Pb4PtSe2Te3 [I4mm] | DFT-PBEsol | mean atomic volume: 28.3 Å³/atom
PtSeS [Pm], ordered Pm structure with 50% unlike-atom pairs | r2SCAN+D3(BJ) | calculated energy gap: 0.54 eV
Ag₂InGaS₄ [I4̄2m] | MACE-MPA-0 (machine-learned potential) | polycrystalline shear modulus in the Voigt-Reuss-Hill approximation: 18.26 GPa | VRH Young's modulus: 49.31 GPa | c11: 66.46 GPa | c12: 48.99 GPa | c13: 47.04 GPa | c33: 76.20 GPa
NaCuIn₂Se₂Te₂ [C2] | PET-OMAD-S+D3(BJ) (machine-learned potential) (remark: without LO-TO splitting) | top zone-centre optical mode: 263 cm^-1
Ti₆CoGa₂ [P6̄2m] | MACE-MPA-0 (machine-learned potential) | mean atomic volume: 15.8 Å³/atom
BaGd₂Se₃ [P3̄m1] | DFT (LDA) (remark: not the ground state) | electronic density of states near the Fermi level (within about 0.2 eV): 1.353 states/eV per atom | near-E_F spin polarization: -73.88 % | maximum atom-resolved spin moment: 6.767 μ_B
Hg₂Ga₃AlIn₂ [Immm] | SevenNet-l3i5 (machine-learned potential) | bulk modulus: 37 GPa
Mn2Pd4InSn [R-3m], spins alternating (0001) planes | DFT-r2SCAN | magnetic moment: 0.00 Bohr magnetons per atom
Sn₂Cd₂SeTe₃ [I4/mmm] | PET-MAD-S 1.6 (machine-learned potential) | formation energy from the elements: -0.38 eV atom⁻¹
GeSe₂ [P3̄m1] | r2SCAN+rVV10 | bulk modulus: 38 GPa
Li2SnSe2Te [Cmc21], at 0.5 GPa | DFT-HSE06 | calculated energy gap: 2.31 eV
MgZn₄SSe₄ [R3m] | mBEEF | calculated energy gap: 2.28 eV
NaCrHfTe₄ [Cm], FM ordering | DFT-PBEsol | mean atomic volume: 29.6 Å³/atom
Si₇C [Pmm2] | GFN1-xTB (tight binding) | mean atomic volume: 18.8 Å³/atom
Mg₂SnSiN₄ [I4̄2m], P = 3 GPa | DD-r2SCANH | calculated energy gap: 3.43 eV
In3Al2As2Sb3 [R3m], -3% biaxial strain in the (0001) plane, other dimensions held | DFT-PBEsol | calculated energy gap: 0.00 eV